diamond cubic elemental silicon, platinum–selenium complex (Pt$_{Si}$–Se$_{Si}$), charge +1, spin 1/2, about C1 symmetry, nucleus: Si with 1 Pt at 2.32 Å and 3 Si at 2.33 to 2.41 Å, 2.32 Å from the atom with the most spin / PBEsol on HSE06 geometries (remark: sensitive to the k-mesh; rough, as it's sensitive to the k-mesh; the isotropic part lacks core polarization) / isotropic ²⁹Si hyperfine coupling a -25.3 MHz / axial ²⁹Si hyperfine coupling b (A∥ = a + 2b) -5.24 MHz
4H-SiC (space group P63mc), Al on Si's site next to Ge on Si's site, 4H polytype, charge 0, spin 1/2, on the hexagonal site of Si and the hexagonal site of Si, about C1 symmetry, nucleus: Si with 4 C at 1.88 to 1.89 Å, 7.88 Å from the atom with the most spin / r2SCAN on HSE06 geometries (remark: probably depends on the cell's size; rough, as it's sensitive to the k-mesh; the isotropic part lacks core polarization) / isotropic ²⁹Si hyperfine coupling a 10.2 MHz / axial ²⁹Si hyperfine coupling b (A∥ = a + 2b) -1.73 MHz